Simulation summary

rev-vdW-DF2 predicts that gaseous In2(C5H9O2)2(C4H9)4 in the saturated vapor over solid In2(C5H9O2)2(C4H9)4 (C5H9O2 has SMILES [O-]CC1CCCO1, C4H9 has SMILES [CH2-]C(C)C) (P1̄ molecular crystal, 1 f.u. per primitive unit cell, hypothetical packing using the Al analogue as template) (remark: this method missed its lab check on differences between like compounds; melting and decomposition are ignored; this method overstates metal-organics' vapor pressures, on average over tenfold; this functional's sublimation energies depend on the pseudopotentials) has a mole fraction (at the temperature where the vapor pressure is 1 Torr) of 0.97.
rev-vdW-DF2 gives gaseous Ga2(C3H7S)6 in the saturated vapor over solid Ga2(C3H7S)6 (C3H7S has SMILES CC(C)[S-]) (molecular crystal (P1̄, 1 f.u. per primitive cell), hypothetical Al-analogue packing, disordered crystal modelled with a single ordered arrangement) (remark: this method missed its lab check on differences between like compounds; melting and decomposition are ignored; this method overstates metal-organics' vapor pressures, on average over tenfold; this functional's sublimation energies depend on the pseudopotentials) a mole fraction (at the temperature where the vapor pressure is 1 Torr) of 0.18.